First-principles data

Within DFT (r2SCAN), the 12 O atoms (those within 4 Å of the defect) at an O vacancy holding one H (charge +1; as H on metal; the missing O was bonded to 2 In and 2 Zn; nearest metals In at 2.0 Å, Zn at 2.2 Å, Zn at 2.2 Å, In at 2.6 Å and Zn at 3.2 Å) in InGaZnO₄ with an amorphous structure (remark: not checked against measurements; a learned potential made the glass; without the cell's charged background, about 0.2 eV higher per unit of positive charge) is found to have a mean O 1s ΔBE (initial state, same atoms, defective minus defect-free) of 0.19 eV.